crystal	symmetry	system	method	typical distance from Zn to the nearest Zn [Å]	typical distance from Zn to the nearest Mo [Å]	typical distance from Mo to the nearest Mo [Å]
Mo	Im-3m	randomly placed Zn atoms on Mo sites, 12.0 per 100 lattice sites	DFT (PBEsol)	2.90	2.70	2.65